Task: estimate the DFT-PBE result for InGa5As3Sb3 (Cm).
Answer: formation energy per atom -0.2 eV/atom

Q: What does DFT-PBE give for the Hf2Ti7 (0 1 0) surface (Amm2) (13.6 Å thick film) (remark: doubtful: it includes the strain energy of another functional's geometry)?
A: The surface energy σ is 2.1 J/m2.

Q: What does vdW-DF-cx give for a Sn_i^× center in Ge7Sn (P3m1) (Ge-rich case, periodic cell with 32 atoms) (remark: doubtful: it includes the strain energy of another functional's geometry)?
A: The formation energy E_f is 1.7 eV.

Q: What does DFT-r2SCAN give for Al5P2As3 (I-4m2) (remark: doubtful)?
A: The electron effective mass m* is 0.33 m_e.

Task: estimate the DFT-PBEsol result for Zn3CdTe4 (P-43m) (remark: doubtful).
Answer: mean high-frequency relative permittivity 9.255 and direction-averaged n(0) 3.042

Task: estimate the WC result for the (110) surface of β-Y2Si2O7 (C2/m) (16.1 Å film) (remark: doubtful: it includes the strain energy of another functional's geometry).
Answer: surface energy σ 1.0 J/m2

Task: estimate the SevenNet-l3i5+D3(BJ) (machine-learned potential) result for InGa2Al3N6 (P31m).
Answer: mean atomic volume 12 Å³/atom

Task: estimate the rSCAN result for LiBiO3 (R-3).
Answer: formation energy per atom -1.3 eV/atom

Q: What does DFT-r2SCAN give for the (10-10) surface of Ag3In (P-3m1) (7.8 Å film)?
A: The surface energy σ is 0.5 J/m2.

Q: What does DFT-r2SCAN give for Cd4S3Se (P3m1)?
A: The unit-cell parameter a is 4.206 Å and the unit-cell parameter c is 13.69 Å.

Q: What does DFT-r2SCAN give for a (0 0 1) slab of ferruccite (NaBF4) (Cmcm) (10.3 Å thick film)?
A: The CBM depth below vacuum is 0.9 eV.

Task: estimate the DFT-PBE result for the TiNbSi4 (0 1 0) surface (Amm2) (7.0 Å thick film).
Answer: work function Φ 4.6 eV

Task: estimate the DFT-PBE result for the YB2C2 (1 0 1) surface (P4/mbm) (5.8 Å thick film) (remark: doubtful: it includes the strain energy of another functional's geometry).
Answer: surface energy σ 2.0 J/m2

Q: What does DFT-PBE give for NaLi5MnCl8 (Immm)?
A: The density is 2.242 g/cc, the mean NN distance is 2.579 Å, the unit-cell parameter a is 7.382 Å, the b-axis length is 7.537 Å, the unit-cell parameter c is 10.55 Å and the average bond length from Na to its 6 closest atoms is 2.721 Å.

Q: What does GFN1-xTB (tight binding) give for a Cl_S center (site 5 of 8) in Ti2WMoS8 (P3m1) (sublattice concentration 1/24) (remark: doubtful: it relaxed to a cell whose proportions differ from the given one's by over 8%)?
A: The density of states within about 0.4 eV of the Fermi energy is 0.340 states/eV per atom.

Task: estimate the DFT-PBEsol result for LaFeSi (P4/nmm).
Answer: density of states within about 0.4 eV of the Fermi energy 0.866 states/eV per atom

Task: estimate the SCAN result for GaAlNAs (P3m1).
Answer: density of states within about 0.4 eV of the Fermi energy 0.123 states/eV per atom

Q: What does DFT-PBEsol give for rock-salt ScS (Fm-3m)?
A: The formation energy per atom is -2.0 eV/atom.
Measurements on it find a formation enthalpy of -413 kJ/mol (NaCl type, 298 K).

Q: What does DFT-PBEsol give for the LiCuO2 (1 0 0) surface (C2/m) (10.0 Å thick film)?
A: The valence band maximum below the vacuum level is 6.1 eV.

Q: What does GFN1-xTB (tight binding) give for In2AlGaN4 (Pm)?
A: The mean atomic volume is 15 Å³/atom.

Task: estimate the SevenNet-0 (machine-learned potential) result for MgCd4HgSeS5 (Cm).
Answer: polycrystalline shear wave velocity 1.708 km s⁻¹ and Debye temperature derived from elastic moduli 192.3 K

Task: estimate the MACE-MPA-0 (machine-learned potential) result for the SiC (10-10) surface (P63/mmc) (7.5 Å thick film).
Answer: surface energy σ 1.7 J/m2
Experimentally, SiC (phase not stated) has a mean surface energy of 2.8 J/m² (ceramic).

Q: What does DFT-r2SCAN give for a V_Si^× center in TaSiC2 (P3m1) (36-atom supercell)?
A: The average outward movement of the atoms coordinating the defect site is 0.400 Å and the largest displacement magnitude among host-lattice atoms is 0.418 Å.

Q: What does PBE0@PBE give for GeSiO4 (P21)?
A: The calculated bandgap energy is 6.5 eV.